Calculated properties

According to rev-vdW-DF2, solid Pt(C9H5F5NO)2 (C9H5F5NO has SMILES [O-]C(=Cc1ccccn1)C(F)(F)C(F)(F)F) (molecular crystal, space group P21/c, 2 formula units per primitive cell, hypothetical packing copied from the Pd analogue) has an average length of the Pt–O bonds of 2.003 Å, an average length of the Pt–N bonds of 2.040 Å, a min. intermol. C-H dist. of 2.65 Å, a min. intermol. F-H dist. of 2.39 Å, a shortest C···C contact between neighboring molecules of 3.30 Å and a min. intermol. Pt-C dist. of 3.35 Å.